clean tetragonal SrTiO₃(001) with TiO₂ as the outermost layer, etch step *TiF2 + HF(g) → *TiF2-F + H (on 1 O) (HF splitting its H-F bond; once the site has reacted with 2 HF), 1.21 nm² cell / rev-vdW-DF2//r2SCAN+rVV10 (remark: not checked against measurements; a barrierless path may exist; a lower path may exist; other bonds change too; the product isn't quite the equation's; the reference surface relaxed to a lower form) / reverse activation energy: 1.40 eV
*CH₃ + *O → *CH₂ + *OH on Co(0001) / r2SCAN+rVV10//rev-vdW-DF2 (remark: the same calculation in rev-vdW-DF2 missed its lab check) / activation barrier with respect to the separately adsorbed reactants: 1.20 eV
V_O in amorphous In-Ga-Zn-O (In:Ga:Zn = 2:3:1 at. ratio), 174-atom sample no. 5 / HISS (remark: a learned potential made the glass; not checked against measurements) / defect level +2/0 below EC (positive = below the CBM), with each charge state at its minimum-energy site: -0.09 eV
an antiparallel bilayer of PtS2 on HfS2 midway between AbC AcB and AbC BaC stacking, sites lettered from the bottom, anions in capitals, strained to a common lattice / rev-vdW-DF2 (remark: not checked against measurements; sensitive to the choice of valence shells) / relative stacking energy (AbC AcB set to zero): 19.98 meV per unit cell / vdW gap d_vdW (atomic plane to atomic plane): 3.057 angstrom
amorphous Ga-Zn oxide (Ga:Zn = 2:1), Ga atom (neighbours O at 1.82, 1.85, 1.86 and 1.89 Å; nearest metal Ga at 3.03 Å; 4.31 Å from the defect) at an O vacancy (charge +1; the missing O was bonded to 2 Ga and 1 Zn; nearest metals Zn at 1.6 Å, Ga at 1.7 Å, Ga at 3.1 Å, Ga at 3.3 Å and Ga at 3.3 Å) / DFT-r2SCAN (remark: a learned potential made the glass; this form is never the stable one in HSE06) / s-projected atomic spin population (PAW sphere): 0.007 electrons / atomic p spin population (PAW sphere): 0.005 electrons / l = 2 spin population in the atom's PAW augmentation sphere: 0.001 electrons
the gas-phase ligand exchange HfI4 + BH3 → HfHI3 + BH2I / PW6B95-D3(BJ)//ωB97X-D3(BJ) (remark: not checked against measurements) / enthalpy change from reactants to products at 298 K: 118.8 kJ/mol
amorphous In-Ga-Zn-O (In:Ga:Zn = 5:1:6), Zn atom (neighbours O at 1.97, 1.98 and 2.00 Å; H at 1.66 Å; nearest metal Zn at 2.99 Å; 1.66 Å from the defect) at interstitial H (charge -1; as H on metal; nearest metals Zn at 1.7 Å, Zn at 1.7 Å, Ga at 2.8 Å, Zn at 3.0 Å and In at 3.1 Å) / HSE06 ΔSCF on r2SCAN geometries (remark: not checked against measurements; a learned potential made the glass; usually not the lowest form at this charge; without the cell's charged background, about 0.2 eV higher per unit of positive charge) / Zn 2p XPS binding energy shift vs. the mean over Zn atoms in the defect-free film: 0.13 eV
anatase TiO₂:Sc,H (1 Sc replacing Ti, 1 interstitial H, 8-formula-unit cell), lowest arrangement found, stress-free / HSE06 on r2SCAN+rVV10 geometries (remark: the same calculation in r2SCAN+rVV10 missed its lab check; these methods wrongly put other TiO2 phases below rutile) / energy difference ΔE relative to the rutile structure: -54.8 meV per formula unit
amorphous Al₂O₃ film on amorphous In₃GaZn₂O₈, O atom (bonded to 3 Al at 1.77 to 1.84 Å; 4.7 Å into the amorphous Al2O3 from the interface) in a stack / HSE06 ΔSCF (remark: atoms' shifts narrowly missed their lab check; one small model of the interface; includes this model's interface dipole) / oxygen 1s binding energy minus its average over the interior of the amorphous In₃GaZn₂O₈ layer: 1.38 eV
the reaction SiHF2* → SiF2* + H* on Co/Si-terminated CoSi2(110) / rev-vdW-DF2 (remark: not checked against measurements) / energy of reaction with all species adsorbed separately: 0.06 eV
cubic intermetallic IrAl [Pm-3m, #221], F at a vacancy trap on the Ir sublattice, F next to 6 Al / DFT-r2SCAN (remark: the real crystal is probably full of vacancies, unlike this ideal one) / nearest F–Al separation: 2.02 angstrom / off-center displacement of F from the vacancy at the nearest ideal Ir site: 0.49 angstrom
SiMe3(NHSiMe3) adsorbed on bare θ-TaN(0001), ending in Ta, coverage 1.12 per nm², intact / r2SCAN+rVV10 (remark: this method missed its lab check; the surface is metastable, as it has a lower form; at best metastable, as a reacted form is lower in r2SCAN+rVV10) / adsorption energy, negative when adsorption is favourable: -1.01 eV
bare (111)-oriented rhodium surface, F atom (bonded to W; one of 3 alike) of intact adsorbed WF6, coverage 1.01 per nm² / RPBE ΔSCF on r2SCAN+rVV10 geometries (remark: not checked against measurements) / ΔEB(F 1s) relative to W-bonded F in WF₆ gas with the surface's pre-adsorption work function added: -4.51 eV
gaseous Ag(dmae), name: (2-dimethylaminoethoxo)silver / binary-encounter-Bethe (BEB) theory on Hartree-Fock orbitals with an ωB97M-V threshold (remark: not checked against measurements; Hartree-Fock's electronic state may differ from DFT's) / peak total electron-impact ionisation cross-section: 19.8 Å² / electron energy at the ionization cross section maximum: 82 eV
a-InGaZnO₄ (cooling rate 3 K/ps), O atom (bonded to 2 In and 1 Zn; 1.92 Å from the defect) at interstitial H (charge +1; as a hydroxyl; nearest metals Zn at 2.3 Å, In at 2.7 Å, In at 2.7 Å, In at 2.8 Å and Zn at 3.0 Å) / DFT-r2SCAN (remark: such values missed their lab check; a learned potential made the glass) / nuclear quadrupole coupling constant C_Q of ¹⁷O: 4.52 MHz / EFG asymmetry parameter η: 0.83
amorphous In-Ga-Zn oxide (In:Ga:Zn = 4:2:3), O atom (neighbours Ga at 1.90 Å (which has 4 O), Ga at 1.92 Å (4 O), In at 2.17 Å (3 O); 3.79 Å from the defect) at an O vacancy holding one H (charge 0; as H on metal; the missing O was bonded to 2 In and 1 Zn; nearest metals In at 1.8 Å, Zn at 2.0 Å, In at 2.2 Å, In at 3.5 Å and Ga at 3.5 Å) / DFT-r2SCAN (remark: not checked against measurements; a learned potential made the glass; it may ionize in a larger cell; this form is never the stable one in HSE06) / ¹⁷O a_iso: -32.9 MHz / smallest-magnitude principal value of the ¹⁷O hyperfine tensor: -25.2 MHz / ¹⁷O hyperfine coupling Ayy (intermediate-magnitude principal value): -25.2 MHz / largest-magnitude principal component of the oxygen-17 hyperfine interaction: -48.4 MHz